First-principles data

[r²SCAN] MgV2O5 (#63), under uniaxial strain of +2.4% in the [001] direction (remark: doubtful): hole eff. mass (directional harmonic avg.) = 5.199 m_e
[optB88-vdW] urea phase IV (CH4N2O): hole eff. mass (directional harmonic avg.) = 2.938 m_e
[r²SCAN] SrWO4 (P2/c): hole eff. mass (directional harmonic avg.) = 1.861 m_e
[DFT-LDA] MoSeTe (#8), (100) plane strained biaxially by -1%: hole eff. mass (directional harmonic avg.) = 1.250 m_e, strain energy = 2.723 meV per atom, average in-plane stress (σxx + σyy)/2 (tensile > 0) = -1.984 GPa
[GGA-PBEsol] dialuminum triselenide (Al2Se3) (#33), under 1.5 GPa pressure: hole eff. mass (directional harmonic avg.) = 0.304 m_e
[MVS] ScB4P5 (I-4): hole eff. mass (directional harmonic avg.) = 0.564 m_e
[HSE] ilmenite cadmium metastannate (#148), under uniaxial strain of +1.2% in the [1-100] direction (remark: doubtful): hole eff. mass (directional harmonic avg.) = 2.825 m_e
[GGA-PBEsol] ZnIn4P4Se (R3m): hole eff. mass (directional harmonic avg.) = 0.143 m_e